Simulation summary

La6Pt4Bi in Cmcm was studied in r²SCAN, where its density ρ equals 9.07 g/cc, its energy above the lowest-energy combination of other phases equals 29 meV/atom, its cohesive energy equals 5.57 eV per atom and its Fermi-level density of states equals 0.59 per eV per atom.
PtSeSn in P2<sub>1</sub>3, no. 198 was studied in r²SCAN, where its maximum directional lattice thermal conductivity at room temperature from the Boltzmann transport equation with r2SCAN equals 10.08 W/(m·K).